Computed values

formula; system; theory; remark; thermodynamic threshold (T = 0 K) [eV]
gas-phase dissociative ionization e⁻ + Hf(NMe2)3(NEtMe) → Hf(NMe2)2(NEtMe)⁺ + NMe2 + 2 e⁻; -; B2GP-PLYP-D3(BJ)//ωB97X-D3(BJ); not checked against measurements; 9.34
the gas-phase dissociative ionization e⁻ + ZnCl2(SMe2) → ZnCl2⁺ + Me2S + 2 e⁻; -; B2GP-PLYP-D3(BJ)//ωB97X-D3(BJ); not checked against measurements; 12.50
dissociative attachment of a free electron to RuOBr (gas phase, products RuO⁻ and Br); -; PBE0-D3(BJ)//ωB97X-D3(BJ); "not checked against measurements; a ground state's spin is unsure"; 1.92
gas-phase ion-pair formation e⁻ + GeMe(vinyl) → GeMe⁺ + C2H3⁻ + e⁻; -; PBE0-D3(BJ)//ωB97X-D3(BJ); not checked against measurements; 9.61
gas-phase ion-pair formation e⁻ + SiMe(SiH3) → Si(SiH3)⁺ + CH3⁻ + e⁻; -; r2SCAN-D4//ωB97X-D3(BJ); not checked against measurements; 10.83
gas-phase EI fragmentation pathway BH2I + e⁻ → BHI + H⁺ + 2e⁻; -; r2SCAN-D4//ωB97X-D3(BJ); not checked against measurements; 17.79
the gas-phase ion-pair formation e⁻ + CoCp(C2H4) → Co(C2H4)⁺ + Cp⁻ + e⁻; -; B2GP-PLYP-D3(BJ)//ωB97X-D3(BJ); "not checked against measurements; spin-contaminated"; 7.77
gas-phase dissociative electron attachment e⁻ + SnMe3(NC4H8) → SnMe2(NC4H8)⁻ + CH3; ligand: pyrrolidino; ωB97M-V//ωB97X-D3(BJ); not checked against measurements; 1.11
the gas-phase dissociative ionization e⁻ + MnOF → MnO⁺ + F + 2 e⁻; -; B2GP-PLYP-D3(BJ)//ωB97X-D3(BJ); not checked against measurements; 13.39
dissociative electron attachment to gas-phase Fe(CO)2(NO)2 producing Fe(CO)2(NO)⁻ and NO; -; PBE0-D3(BJ)//ωB97X-D3(BJ); "not checked against measurements; a ground state's spin is unsure"; 0.01
gas-phase dissociative electron attachment e⁻ + Sn(OMe)2 → Sn(OMe)⁻ + OCH3; -; ωB97M-V//ωB97X-D3(BJ); not checked against measurements; 2.58
dissociative electron attachment to gas-phase CuHF yielding H⁻ and CuF; -; PBE0-D3(BJ)//ωB97X-D3(BJ); not checked against measurements; 1.35
the gas-phase ion-pair formation e⁻ + AsO2Br → AsOBr⁺ + O⁻ + e⁻; -; CCSD(T)//ωB97X-D3(BJ); not checked against measurements; 12.13
gas-phase dissociative electron attachment e⁻ + B(O)Me → BO⁻ + CH3; -; B2GP-PLYP-D3(BJ)//ωB97X-D3(BJ); not checked against measurements; 2.39
the gas-phase dissociative ionization e⁻ + Ta(NMe2)3 → Ta(NMe2)2⁺ + NMe2 + 2 e⁻; -; r2SCAN-D4//ωB97X-D3(BJ); "not checked against measurements; a ground state's spin is unsure"; 9.11
gas-phase dissociative ionization e⁻ + EtCOOH → CH3CHC(O)OH + H⁺ + 2 e⁻; parent molecule: propionic acid; r2SCAN-D4//ωB97X-D3(BJ); -; 17.28